MgLaNi₂P₂ (space group P3̄m1), Al on the Mg site, 1/4 substitution by HISS → electronic density of states near the Fermi level (within about 0.4 eV) 0.281 states/eV per atom
CuTiGe (space group I4/mmm) by DFT-PBEsol → lowest zone-centre optic mode frequency (negative when imaginary) 122.6 cm⁻¹
FeCoSi(101̄0) (space group P6̄2m), film thickness 15.2 Å by HISS (remark: doubtful: it includes the strain energy of another functional's geometry) → surface energy γ 2.01 J/m^2
wurtzite indium antimonide by hybrid DFT (HSE06) → calculated maximum gap around the Fermi energy 0.540 eV, calculated HOMO-LUMO gap 0.540 eV; vs experimental value: InSb (ZnS type, F-43m): band gap 0.17 eV (298 K)
TiGaAl (space group I4₁/amd), Zr on the Ti site, 1/8 substitution by PET-OMat-S (machine-learned potential) → ΔE_sub -0.12 eV
CaMgLaAg (space group P4mm), Cd on the Mg site, 1/8 substitution by r²SCAN+SOC (remark: doubtful: it includes the strain energy of another functional's geometry) → ΔE_sub -0.56 eV
Sr₄Fe₃IrSi₄ (space group P4̄m2) by DFT (r2SCAN) → electronic density of states near the Fermi level (within about 0.4 eV) 0.703 states/eV per atom
Pd₄AuSnAs₂ (space group Immm) by DFT-PBEsol → mean separation ⟨d⟩ between palladium and its 9 closest neighbors 2.755 Å
In2Ga2As3Sb (space group Pmm2) by DFT (LDA) → calculated HOMO-LUMO gap 0.056 eV
Ga₆Se₅S (space group P3m1), neutral Ga vacancy (site 6 of 6), 36-atom host supercell by DFT (LDA) → calculated HOMO-LUMO gap 0.000 eV
PtCu₃ (space group Pm3̄m), Cd on the Pt site, 1/8 substitution by PET-MAD-S 1.6 (machine-learned potential) → ΔE_sub 1.10 eV
Ti8C4NO3 (space group R-3m), neutral N-on-C antisite (site 2 of 2), 32-atom cell by DFT-PBEsol → electronic density of states near the Fermi level (within about 0.4 eV) 0.374 states/eV per atom
Y₂CI₂ (space group P3̄m1), two-dimensional structure, 1 ML by MS1 → average electron effective mass 0.34 m0
Cd₂ZnSe₃ (space group P3m1), Ag on the Cd site (site 2 of 2), 1/8 substitution by r²SCAN+D3(BJ)-ATM (remark: doubtful: the moment doesn't fit the electron count, so bands are partly filled on this k-mesh) → M_tot per cell 0.556 Bohr magnetons, largest atomic spin magnetic moment 0.087 Bohr magnetons
Mn₂ZrGe₂(100) (space group I4/mmm), film thickness 3.8 Å by r²SCAN+rVV10 → net spin moment 1.59 μB per atom
Cs₂AuH₅(100) (space group I4mm), film thickness 12.4 Å by TASK → calculated minimum direct energy gap 2.697 eV